ordered CsI0.5Br1.5 [Cm] by r²SCAN → shear modulus (Hill average) 2.84 GPa, Young's modulus (Hill average) 7.70 GPa, Poisson's ratio (Hill average) 0.357, longitudinal speed of sound in a polycrystal 1.908 km/s, transverse speed of sound in a polycrystal 0.899 km/s, elastic Debye temperature 81.85 K
ScBi4SbTe9 [Cm] by SevenNet-l3i5+D3(BJ) (machine-learned potential) → shear modulus (Hill average) 15.95 GPa, Young's modulus (Hill average) 41.54 GPa, Poisson's ratio (Hill average) 0.302
Cu2SiSe3 [Imm2] by PET-MAD-S 1.6 (machine-learned potential) → shear modulus (Hill average) 28.95 GPa, Young's modulus (Hill average) 76.30 GPa, Poisson's ratio (Hill average) 0.318, longitudinal speed of sound in a polycrystal 4.548 km/s, transverse speed of sound in a polycrystal 2.351 km/s, elastic Debye temperature 285.3 K
BeZnS2 [Pna21] by PET-OMAD-S (machine-learned potential) → shear modulus (Hill average) 45.83 GPa, Young's modulus (Hill average) 116.2 GPa, Poisson's ratio (Hill average) 0.268, longitudinal speed of sound in a polycrystal 6.443 km/s, transverse speed of sound in a polycrystal 3.626 km/s, elastic Debye temperature 471.8 K
ScPdAuZn [F-43m] by PET-OMAD-S (machine-learned potential) → shear modulus (Hill average) 25.05 GPa, Young's modulus (Hill average) 70.49 GPa, elastic constant C11 138.4 GPa, elastic constant C12 120.1 GPa, elastic constant C44 47.69 GPa, Poisson's ratio (Hill average) 0.407
Ba6Au3Sb2As [Immm] by PBEsol → shear modulus (Hill average) 20.28 GPa, Young's modulus (Hill average) 51.65 GPa, highest zone-centre vibration of the computed cell 120.1 cm⁻¹, energy of mixing from Ba2AuSb and Ba2AuAs in the Fm-3m structure -0.788 meV/atom, Poisson's ratio (Hill average) 0.273, longitudinal speed of sound in a polycrystal 2.950 km/s
MgCdHg3S5 [R3m] by PET-OMAD-S (machine-learned potential) → shear modulus (Hill average) 15.20 GPa, Young's modulus (Hill average) 41.95 GPa, elastic constant C11 84.70 GPa, elastic constant C12 48.60 GPa, elastic constant C13 42.33 GPa, elastic constant C33 87.74 GPa
Zr2TiRuN4 [P21/m] by SevenNet-0 (machine-learned potential) → shear modulus (Hill average) 45.49 GPa, Young's modulus (Hill average) 126.5 GPa, Poisson's ratio (Hill average) 0.390, longitudinal speed of sound in a polycrystal 5.973 km/s, transverse speed of sound in a polycrystal 2.535 km/s, elastic Debye temperature 379.5 K